Calculated properties

Cu6AlGe (P-6m2) was studied in SevenNet-0 (machine-learned potential), where its formation enthalpy equals -0.10 eV atom⁻¹.
Y₄As₃S (Cmmm, no. 65) was studied in LDA (remark: doubtful: it includes the strain energy of another functional's geometry), where its formation enthalpy equals -1.87 eV atom⁻¹.
Ta₂MoSi₂ (P4/mbm, no. 127) was studied in r²SCAN+SOC, where its formation enthalpy equals -0.52 eV atom⁻¹.
TiCuZn (P4mm, no. 99) was studied in PET-OMat-S (machine-learned potential), where its formation enthalpy equals -0.10 eV atom⁻¹.